Simulation summary

[RPBE//rev-vdW-DF2] reaction Mo(N(CH3)2)4(g) → Mo(s) + 2 HN(CH3)2(g) + 2 CH3NCH2(g) (remark: this method missed its lab check, putting depositions too far uphill): ΔE_elec of reaction = 0.09 eV, thermodynamic driving force as ΔG of reaction at 200 °C, each gas at 1 bar = -2.31 eV, thermodynamic driving force as ΔG of reaction at 300 °C, each gas at 1 bar = -2.78 eV, thermodynamic driving force as ΔG of reaction at 400 °C, each gas at 1 bar = -3.24 eV
[HSE06] monoclinic ZrO2, H interstitial defect adjacent to a F interstitial defect (H(i)–F(i)), charge +1, spin 1/2, about C1 symmetry, nucleus: F with 2 O at 2.14 to 2.31 Å and 3 Zr at 2.25 to 2.47 Å, part of the defect, 2.14 Å from the atom with the most spin: atomic spin population (Voronoi partitioning) = 0.076 electrons, s-projected spin magnetization within the atom's PAW sphere = 0.004 electrons, site-projected net spin of p character (PAW sphere) = 0.070 electrons
[r2SCAN+rVV10] SiH3(NiPr2) adsorbed on bare amorphous InGaZnO4, coverage 0.86 per nm², reacted: split into SiC6H16N (on Ga and O) and H (on Zn), 1 Si-H bond opened (remark: not checked against measurements; one small patch, and a learned potential made the glass; other products may be lower): reactive adsorption energy from the gas (negative if exothermic) = -3.06 eV
[PBEsol on r2SCAN geometries] ZnS (F-43m), coherent twin boundary with (111) as the twin plane, a rotation twin, under 3% tensile strain along the plane's normal, counting the work against that constant stress: change in electron potential energy across the fault in the direction of the cation face = 0.005 eV
[HSE06] diamond cubic Si, Sb–vacancy pair (E center) (V(Si)–Sb(Si)), charge 0, spin 1/2, about Cs symmetry, nucleus: Si with 4 Si at 2.34 to 2.38 Å, 5.92 Å from the atom with the most spin, mean of 2 alike (remark: the ground state is unsure; the isotropic part lacks core polarization): smallest-magnitude principal value of the ²⁹Si hyperfine tensor = -9.47 MHz, ²⁹Si hyperfine parameter A_2 (principal values ordered by magnitude) = -9.58 MHz, ²⁹Si principal hyperfine coupling constant of largest magnitude = -17.8 MHz
[HSE06 (partly with r2SCAN force constants) + T-matrix and Boltzmann transport] 4H-SiC, C-site Cu (Cu(C)), 4H polytype, quasi-cubic (k) C site, charge +3, Cu relaxed off the site, no free-carrier scattering, averaged over directions (remark: the same calculation in r2SCAN missed its lab check on dopants that give free carriers; the defect's scattering is probably a little low; may not be converged in the phonon mesh; from a small supercell, whose images affect the defect strongly): κ_lat(300 K) at a defect concentration of 1×10¹⁷ cm⁻³ = 468 W/m-K, lattice thermal conductivity κ_L (300 K, 1e18 defects/cm³) = 442 W/m-K, κ_L at room temperature with 1 × 10¹⁹ defects/cm³ = 331 W/m-K, lattice thermal conductivity at room temperature for a defect concentration of 1 × 10²⁰ cm⁻³ = 144 W/m-K
[r2SCAN+rVV10] OH-terminated amorphous Al2O3 (7.2 OH nm⁻²), reaction O-[C3H9Si]* + MoO2Cl2 → O-MoOCl2(O[C3H9Si])* at a full inhibitor layer of chlorotrimethylsilane (bound by SiMe3Cl + H* → SiC3H9* + HCl; 2.7 per nm²), 1.11 nm² cell (remark: one patch of a glass that a learned potential made; the slab has a lower form): Bader charge of the reacting Si atom at the transition state = 3.02 e, Bader charge of the reacting Mo atom at the transition state = 2.56 e
[optB88-vdW//rev-vdW-DF2] elementary step CH3CH(CH3)OH* + * → CH3CH(CH3)O* + H* on Cu(111) (remark: not checked against measurements): Δ_rE for separately adsorbed species = -0.12 eV